Within r2SCAN+rVV10, Lu3MgAs3Te (001) (P4/nmm, no. 129) is found to have a γ_surf of 0.26 J/m2. Within r2SCAN meta-GGA, weberite-type Gd3NbO7 (Cmcm, no. 63) (remark: the magnetic order is undecided) is found to have a net magnetic moment μ of 0.00 μB per atom.